Simulation summary

As substituting for O (next to 2 Hf) in Ba2HfZrO6 (space group P4/mmm) (1 in 18) was studied in PBEsol, where its unit cell dimension c equals 8.377 Å, its doped-site bond distance d<sub>avg</sub>, averaged over the 2 nearest neighbours equals 2.544 Å and its ΔV<sub>atom</sub>/V<sub>atom</sub> equals 4.846 %.
Within PBEsol, orthorhombic K<sub>2</sub>BiSbF<sub>12</sub> (space group Cmmm) (remark: doubtful) is found to have a unit cell dimension c of 9.842 Å.
Within r2SCAN+D3(BJ), Pb at the Sn position in tetragonal barium tetrafluorostannate (1 of 4 replaced) (remark: doubtful) is found to have a unit cell dimension c of 10.70 Å.
Ge at the Sb position (next to 1 B and 3 Ga) in rhombohedral GaBSb<sub>2</sub> (space group R3m) (Ge doping level: 12.5%) was studied in r2SCAN (remark: doubtful), where its unit cell dimension c equals 19.98 Å.